First-principles data

When a (10-11) slab of Co7Pt6 [No. 166] (12.1-Å-thick slab) is calculated with MACE-MPA-0 (machine-learned potential), the E_surf is 1.9 J/m^2.